At the PET-MAD-S 1.6 (machine-learned potential) level, AlAs₂Ga₃Sb₂ (P3m1, No. 156) (-3% biaxial strain parallel to (11-20)) (remark: without LO-TO splitting) shows a maximum zone-center phonon frequency (no LO-TO splitting) of 388 cm-1.